{"compound": "orthorhombic Cs4Au3Tl", "space_group": "Pmm2", "method": "DFT-r2SCAN", "imaginary dielectric function ε_2 (interband only) at 0.5 eV": 6.0, "imaginary dielectric function ε_2 (interband only) at 0.75 eV": 10, "imaginary dielectric function ε_2 (interband only) at 1 eV": 6.0, "imaginary dielectric function ε_2 (interband only) at 1.25 eV": 3.5, "imaginary dielectric function ε_2 (interband only) at 1.5 eV": 4.2, "imaginary dielectric function ε_2 (interband only) at 2 eV": 4.5}
{"compound": "tetragonal SrAu2Ga2", "space_group": "P4/nmm", "method": "DFT-r2SCAN", "imaginary dielectric function ε_2 (interband only) at 3 eV": 5.3, "imaginary dielectric function ε_2 (interband only) at 5 eV": 6.5}
{"compound": "hexagonal YMg4Au", "space_group": "P-62m", "method": "DFT-r2SCAN", "imaginary dielectric function ε_2 (interband only) at 3 eV": 8.8, "imaginary dielectric function ε_2 (interband only) at 5 eV": 3.7}
{"compound": "tetragonal ScCoNiB2", "space_group": "I-4m2", "method": "DFT-r2SCAN", "imaginary dielectric function ε_2 (interband only) at 0.5 eV": 30, "imaginary dielectric function ε_2 (interband only) at 0.75 eV": 39, "imaginary dielectric function ε_2 (interband only) at 1 eV": 33, "imaginary dielectric function ε_2 (interband only) at 1.25 eV": 30, "imaginary dielectric function ε_2 (interband only) at 1.5 eV": 27, "imaginary dielectric function ε_2 (interband only) at 2 eV": 17}
{"compound": "cubic NpRh3H", "space_group": "Pm-3m", "method": "DFT-r2SCAN", "imaginary dielectric function ε_2 (interband only) at 0.5 eV": 63, "imaginary dielectric function ε_2 (interband only) at 0.75 eV": 41, "imaginary dielectric function ε_2 (interband only) at 1 eV": 36, "imaginary dielectric function ε_2 (interband only) at 1.25 eV": 21, "imaginary dielectric function ε_2 (interband only) at 1.5 eV": 19, "imaginary dielectric function ε_2 (interband only) at 2 eV": 16}
{"compound": "Ba2IrZnN", "space_group": "P4/mmm", "method": "r2SCAN+rVV10", "imaginary dielectric function ε_2 (interband only) at 0.5 eV": 35, "imaginary dielectric function ε_2 (interband only) at 0.75 eV": 24, "imaginary dielectric function ε_2 (interband only) at 1 eV": 24, "imaginary dielectric function ε_2 (interband only) at 1.25 eV": 21, "imaginary dielectric function ε_2 (interband only) at 1.5 eV": 17, "imaginary dielectric function ε_2 (interband only) at 2 eV": 9.0}
{"compound": "orthorhombic Y4NiPd3", "space_group": "Pmm2", "method": "DFT-r2SCAN", "imaginary dielectric function ε_2 (interband only) at 0.5 eV": 24, "imaginary dielectric function ε_2 (interband only) at 0.75 eV": 32, "imaginary dielectric function ε_2 (interband only) at 1 eV": 24, "imaginary dielectric function ε_2 (interband only) at 1.25 eV": 24, "imaginary dielectric function ε_2 (interband only) at 1.5 eV": 20, "imaginary dielectric function ε_2 (interband only) at 2 eV": 16}
{"compound": "tetragonal La2CuZnAs2O2", "space_group": "P-4m2", "method": "DFT-r2SCAN", "imaginary dielectric function ε_2 (interband only) at 3 eV": 4.1, "imaginary dielectric function ε_2 (interband only) at 5 eV": 7.1}
{"compound": "hexagonal Zr4SnN2S", "space_group": "P-6m2", "method": "DFT-r2SCAN", "imaginary dielectric function ε_2 (interband only) at 0.5 eV": 39, "imaginary dielectric function ε_2 (interband only) at 0.75 eV": 43, "imaginary dielectric function ε_2 (interband only) at 1 eV": 34, "imaginary dielectric function ε_2 (interband only) at 1.25 eV": 27, "imaginary dielectric function ε_2 (interband only) at 1.5 eV": 21, "imaginary dielectric function ε_2 (interband only) at 2 eV": 18}
{"compound": "orthorhombic YSc2As3", "space_group": "Immm", "method": "DFT-r2SCAN", "imaginary dielectric function ε_2 (interband only) at 0.5 eV": 2.6, "imaginary dielectric function ε_2 (interband only) at 0.75 eV": 0.41, "imaginary dielectric function ε_2 (interband only) at 1 eV": 3.1, "imaginary dielectric function ε_2 (interband only) at 1.25 eV": 16, "imaginary dielectric function ε_2 (interband only) at 1.5 eV": 15, "imaginary dielectric function ε_2 (interband only) at 2 eV": 13}
{"compound": "BaIr2As2", "space_group": "C2/c", "method": "DFT-r2SCAN", "imaginary dielectric function ε_2 (interband only) at 0.5 eV": 28, "imaginary dielectric function ε_2 (interband only) at 0.75 eV": 22, "imaginary dielectric function ε_2 (interband only) at 1 eV": 20, "imaginary dielectric function ε_2 (interband only) at 1.25 eV": 21, "imaginary dielectric function ε_2 (interband only) at 1.5 eV": 20, "imaginary dielectric function ε_2 (interband only) at 2 eV": 13}
{"compound": "cubic YSc3Fe", "space_group": "Pm-3m", "method": "DFT-r2SCAN", "imaginary dielectric function ε_2 (interband only) at 3 eV": 12, "imaginary dielectric function ε_2 (interband only) at 5 eV": 4.9}